monoclinic NaPu(HF2)2F2 (P21/c) was studied in r²SCAN+U, where its atomic volume equals 12.8 Å³/atom. Within DFT-r2SCAN, Y3Mg2Ir2PtZn (Amm2) is found to have an intensity reflection coefficient at 450 nm of 56 %, an intensity reflection coefficient at 550 nm of 53 %, an intensity reflection coefficient at 633 nm of 61 % and an intensity reflection coefficient at 650 nm of 63 %. Within DFT-r2SCAN, LaRh(BO3)2 (R-3) is found to have an absolute value of eQV_zz/h at the oxygen nucleus of 4.74 MHz and a highest nuclear quadrupole resonance frequency of oxygen of 1.28 MHz. Within r²SCAN+U, tetragonal Ra2CmMoO6 (I4/mmm) is found to have an E_f of -2.91 eV per atom. Within DFT-r2SCAN, RhPtP (F-43m) is found to have an orbital-resolved DOS at E_F for Rh 4d (eV⁻¹ per Rh atom) of 0.94, an orbital-resolved DOS at E_F for Pt 5d (eV⁻¹ per Pt atom) of 0.51 and an orbital-resolved DOS at E_F for P 3p (eV⁻¹ per P atom) of 0.45. monoclinic PdRhTe (P21/m) was studied in DFT-r2SCAN, where its unscreened plasma energy of the conduction electrons equals 4.14 eV, its minimum unscreened plasma energy over polarizations equals 3.09 eV, its lowest plasmon energy equals 19.93 eV, its negative of the ratio of the real to the imaginary part of the permittivity at 633 nm equals 0.02, its solar energy absorption of an opaque layer equals 44 % and its daylight transmission at 10 nm thickness equals 25 %. Within r²SCAN+U shifted to the HSE06 gap, La4Co3O9 (Pnma) is found to have an E_onset (direct absorption, α = 1/μm) of 3.70 eV, a calculated E_onset − E_g of 0.42 eV, an E_onset (direct absorption, α = 10/μm) of 4.65 eV, an α_direct at λ = 589 nm of 0.00 per μm and a limiting efficiency of a 0.5-micrometre-thick solar cell based on the direct absorption spectrum of 0.7 %. orthorhombic Tl3Ni2F7 (Cmmm) was studied in DFT-HSE06, where its calculated smallest direct gap equals 4.06 eV and its calculated electronic band gap E_g with SOC included equals 3.92 eV. monoclinic Cs2UBr5F (Cm) was studied in r²SCAN+U, where its size of the spin moment per uranium atom with spin-orbit interaction included equals 1.50 Bohr magnetons and its total spin magnetic moment with spin-orbit coupling equals 1.89 μB per formula unit. triclinic PdTeBrCl (P-1) was studied in r²SCAN+rVV10, where its hole effective mass along a direction 23° from [11−1] equals 0.62 m₀, its hole effective mass along a direction 9° from [1−10] equals 3.2 m₀ and its hole effective mass along a direction 9° from [101] equals 4.8 m₀. triclinic NaPb2AlF8 (P-1) was studied in DFT-HSE06, where its calculated smallest direct gap equals 6.18 eV, its calculated electronic band gap E_g with SOC included equals 5.70 eV and its calculated smallest same-k valence-to-conduction gap with SOC equals 5.83 eV. Within r²SCAN shifted to the HSE06 gap, Li3Ce2AgS6 (C2/m) is found to have a calculated E_onset − E_g of 0.13 eV, an E_onset (direct absorption, α = 10/μm) of 1.62 eV, an α_direct at λ = 589 nm of 38 per μm and a limiting efficiency of a 0.5-micrometre-thick solar cell based on the direct absorption spectrum of 29.4 %. Within DFT-r2SCAN, monoclinic Ca2ErRuO6 (P21/c) is found to have an average Bader charge of Ca of 1.60 e, an average Bader charge of Er of 2.15 e, an average Bader charge of Ru of 2.16 e and an average Bader charge of O of -1.25 e. PoO2 (Fm-3m) was studied in DFT-HSE06, where its calculated VBM–CBM gap equals 2.58 eV. orthorhombic Ti12TaSn3 (Pmmm) was studied in DFT-r2SCAN, where its E_f equals -0.23 eV per atom. Within DFT-r2SCAN, tetragonal YPdGa6 (P4/mmm) is found to have an optical absorption per unit volume of a small spherical particle in water between 400 and 700 nm of 11 μm²/μm³ and an optical absorption per unit volume of a small spherical particle in water between 700 and 1350 nm of 4.2 μm²/μm³.